First-principles data

ωB97M-V//ωB97X-D3(BJ) run on gas-phase dissociative ionization e⁻ + AsMe2(OtBu) → AsMe2 + OtBu⁺ (rearranged) + 2 e⁻ (remark: not checked against measurements) finished: thermochemical onset at 0 K = 8.94 eV
CCSD(T)//ωB97X-D3(BJ) run on gas-phase dissociative ionization e⁻ + NbEtF4 → NbEtF3 + F⁺ + 2 e⁻ (remark: not checked against measurements) finished: thermochemical onset at 0 K = 22.74 eV
B2GP-PLYP-D3(BJ)//ωB97X-D3(BJ) run on gas-phase dissociative electron attachment e⁻ + Ti(NHtBu)(OMe)3 → Ti(OMe)3⁻ + NHtBu (remark: not checked against measurements) finished: thermochemical onset at 0 K = 3.46 eV
PBE0-D3(BJ)//ωB97X-D3(BJ) run on gas-phase dissociative ionization of the WF6–tetrahydrofuran complex to the THF radical cation, neutral WF6 and 2 electrons, thf: tetrahydrofuran (remark: not checked against measurements) finished: thermochemical onset at 0 K = 9.23 eV
ωB97M-V//ωB97X-D3(BJ) run on gas-phase ion-pair formation e⁻ + LaCl2(NMe2) → LaCl2⁻ + NMe2⁺ (rearranged) + e⁻ (remark: not checked against measurements) finished: thermochemical onset at 0 K = 8.25 eV
B2GP-PLYP-D3(BJ)//ωB97X-D3(BJ) run on gas-phase dissociative electron attachment e⁻ + Mg(iPr)2 → Mg(iPr) + iPr⁻ (remark: not checked against measurements) finished: thermochemical onset at 0 K = 2.34 eV
PBE0-D3(BJ)//ωB97X-D3(BJ) run on the gas-phase dissociative ionization e⁻ + Zr(vinyl)(NMe2)3 → Zr(vinyl)(NMe2)2⁺ + NMe2 + 2 e⁻ (remark: not checked against measurements) finished: thermochemical onset at 0 K = 8.95 eV
r2SCAN-D4//ωB97X-D3(BJ) run on gas-phase ion-pair formation e⁻ + S(OtBu)2 → S(OtBu)⁻ + OtBu⁺ (rearranged) + e⁻ (remark: not checked against measurements) finished: thermochemical onset at 0 K = 7.02 eV
PBE0-D3(BJ)//ωB97X-D3(BJ) run on gas-phase ion-pair formation e⁻ + S(NEt2)2 → S(NEt2)⁻ + NEt2⁺ (rearranged) + e⁻ (remark: not checked against measurements) finished: thermochemical onset at 0 K = 5.91 eV
CCSD(T)//ωB97X-D3(BJ) run on heterolytic Sb–tBu cleavage of gas-phase Sb(tBu)Cl2 by electron impact, yielding SbCl2⁻ and the tert-butyl cation with the electron scattered (remark: not checked against measurements; a ground state's spin is unsure) finished: thermochemical onset at 0 K = 7.23 eV
r2SCAN-D4//ωB97X-D3(BJ) run on gas-phase dissociative electron attachment e⁻ + PMe2(NiPr2) → PMe2 + NiPr2⁻ (remark: not checked against measurements) finished: thermochemical onset at 0 K = 1.90 eV
PBE0-D3(BJ)//ωB97X-D3(BJ) run on gas-phase ion-pair formation e⁻ + Cr(CO)5(CNMe) → Cr(CO)5⁺ + CNMe⁻ (as loosely held pieces) + e⁻, CNMe: methyl isocyanide (remark: not checked against measurements; the double hybrid and the other functionals disagree; a ground state's spin is unsure) finished: thermochemical onset at 0 K = 10.33 eV